Relaxed structures from a DFT study of a single Al adatom on Al(111) with Cr in a quarter of its top layer

They can include metastable forms and reference structures, such as a clean host or a free molecule. Learned potentials proposed many of the starting structures, and made any amorphous part.

A clean slab (Al60Cr4, net moment 13.1 μB), relaxed in r2SCAN+rVV10 with the first 32 atoms held:
64
Lattice="11.284 0 0 5.642 9.7722 0 0 0 22.4" pbc="T T F"
Al 1.411 0.814 2
Al 4.232 0.814 2
Al 7.053 0.814 2
Al 9.874 0.814 2
Al 2.821 3.257 2
Al 5.642 3.257 2
Al 8.463 3.257 2
Al 11.284 3.257 2
Al 4.232 5.701 2
Al 7.053 5.701 2
Al 9.874 5.701 2
Al 12.695 5.701 2
Al 5.642 8.144 2
Al 8.463 8.144 2
Al 11.284 8.144 2
Al 14.105 8.144 2
Al 2.821 1.629 4.303
Al 5.642 1.629 4.303
Al 8.463 1.629 4.303
Al 11.284 1.629 4.303
Al 4.232 4.072 4.303
Al 7.053 4.072 4.303
Al 9.874 4.072 4.303
Al 12.695 4.072 4.303
Al 5.642 6.515 4.303
Al 8.463 6.515 4.303
Al 11.284 6.515 4.303
Al 14.105 6.515 4.303
Al 7.053 8.958 4.303
Al 9.874 8.958 4.303
Al 12.695 8.958 4.303
Al 15.515 8.958 4.303
Al 4.231 2.443 6.566
Al 7.053 2.446 6.583
Al 9.873 2.443 6.566
Al 12.695 2.446 6.583
Al 5.644 4.885 6.583
Al 8.461 4.885 6.583
Al 11.286 4.885 6.583
Al 14.103 4.885 6.583
Al 7.053 7.329 6.566
Al 9.874 7.332 6.583
Al 12.695 7.329 6.566
Al 15.516 7.332 6.583
Al 8.465 9.771 6.583
Al 11.282 9.771 6.583
Al 14.107 9.771 6.583
Al 16.924 9.771 6.583
Cr 1.411 0.814 8.771
Cr 7.053 0.814 8.771
Cr 4.232 5.701 8.771
Cr 9.874 5.701 8.771
Al 4.232 0.828 8.893
Al 9.873 0.828 8.893
Al 2.833 3.251 8.893
Al 5.63 3.251 8.893
Al 8.475 3.251 8.893
Al 11.272 3.251 8.893
Al 7.053 5.714 8.893
Al 12.695 5.714 8.893
Al 5.654 8.137 8.893
Al 8.451 8.137 8.893
Al 11.296 8.137 8.893
Al 14.093 8.137 8.893

A clean slab (Al60Cr4, net moment 10.5 μB), relaxed in PBEsol with the first 32 atoms held:
64
Lattice="11.3542 0 0 5.6771 9.833 0 0 0 22.5393" pbc="T T F"
Al 1.419 0.819 2.012
Al 4.258 0.819 2.012
Al 7.096 0.819 2.012
Al 9.935 0.819 2.012
Al 2.839 3.278 2.012
Al 5.677 3.278 2.012
Al 8.516 3.278 2.012
Al 11.354 3.278 2.012
Al 4.258 5.736 2.012
Al 7.096 5.736 2.012
Al 9.935 5.736 2.012
Al 12.774 5.736 2.012
Al 5.677 8.194 2.012
Al 8.516 8.194 2.012
Al 11.354 8.194 2.012
Al 14.193 8.194 2.012
Al 2.838 1.639 4.33
Al 5.677 1.639 4.33
Al 8.516 1.639 4.33
Al 11.354 1.639 4.33
Al 4.258 4.097 4.33
Al 7.096 4.097 4.33
Al 9.935 4.097 4.33
Al 12.774 4.097 4.33
Al 5.677 6.555 4.33
Al 8.516 6.555 4.33
Al 11.354 6.555 4.33
Al 14.193 6.555 4.33
Al 7.096 9.014 4.33
Al 9.935 9.014 4.33
Al 12.774 9.014 4.33
Al 15.612 9.014 4.33
Al 0.002 0.001 6.61
Al 2.837 0.001 6.61
Al 5.679 0.001 6.61
Al 8.514 0.001 6.61
Al 1.419 2.457 6.61
Al 4.258 2.458 6.58
Al 7.096 2.457 6.61
Al 9.935 2.458 6.58
Al 2.84 4.917 6.61
Al 5.676 4.917 6.61
Al 8.517 4.917 6.61
Al 11.353 4.917 6.61
Al 4.258 7.373 6.61
Al 7.096 7.375 6.58
Al 9.935 7.373 6.61
Al 12.774 7.375 6.58
Cr 1.419 0.819 8.693
Cr 7.096 0.819 8.693
Cr 4.258 5.736 8.693
Cr 9.935 5.736 8.693
Al 4.258 0.831 8.93
Al 9.935 0.831 8.93
Al 2.848 3.272 8.93
Al 5.668 3.272 8.93
Al 8.525 3.272 8.93
Al 11.345 3.272 8.93
Al 7.096 5.747 8.93
Al 12.774 5.747 8.93
Al 5.687 8.189 8.93
Al 8.506 8.189 8.93
Al 11.364 8.189 8.93
Al 14.183 8.189 8.93

A clean slab (Al60Cr4, net moment 11.7 μB), relaxed in RPBE with the first 32 atoms held:
64
Lattice="11.4993 0 0 5.7497 9.9587 0 0 0 22.8274" pbc="T T F"
Al 1.437 0.83 2.038
Al 4.312 0.83 2.038
Al 7.187 0.83 2.038
Al 10.062 0.83 2.038
Al 2.875 3.32 2.038
Al 5.75 3.32 2.038
Al 8.625 3.32 2.038
Al 11.499 3.32 2.038
Al 4.312 5.809 2.038
Al 7.187 5.809 2.038
Al 10.062 5.809 2.038
Al 12.937 5.809 2.038
Al 5.75 8.299 2.038
Al 8.624 8.299 2.038
Al 11.499 8.299 2.038
Al 14.374 8.299 2.038
Al 2.875 1.66 4.385
Al 5.75 1.66 4.385
Al 8.625 1.66 4.385
Al 11.499 1.66 4.385
Al 4.312 4.149 4.385
Al 7.187 4.149 4.385
Al 10.062 4.149 4.385
Al 12.937 4.149 4.385
Al 5.75 6.639 4.385
Al 8.624 6.639 4.385
Al 11.499 6.639 4.385
Al 14.374 6.639 4.385
Al 7.187 9.129 4.385
Al 10.062 9.129 4.385
Al 12.937 9.129 4.385
Al 15.812 9.129 4.385
Al 0 0 6.691
Al 2.875 0 6.691
Al 5.749 0 6.691
Al 8.625 0 6.691
Al 1.437 2.49 6.691
Al 4.312 2.49 6.665
Al 7.187 2.49 6.691
Al 10.062 2.49 6.665
Al 2.875 4.979 6.691
Al 5.75 4.979 6.691
Al 8.624 4.979 6.691
Al 11.499 4.979 6.691
Al 4.312 7.469 6.691
Al 7.187 7.469 6.665
Al 10.062 7.469 6.691
Al 12.937 7.469 6.665
Cr 1.437 0.83 8.87
Cr 7.187 0.83 8.87
Cr 4.312 5.809 8.87
Cr 10.062 5.809 8.87
Al 4.312 0.844 9.038
Al 10.062 0.844 9.038
Al 2.887 3.313 9.038
Al 5.738 3.313 9.038
Al 8.636 3.313 9.038
Al 11.488 3.313 9.038
Al 7.187 5.823 9.038
Al 12.937 5.823 9.038
Al 5.761 8.292 9.038
Al 8.613 8.292 9.038
Al 11.511 8.292 9.038
Al 14.362 8.292 9.038
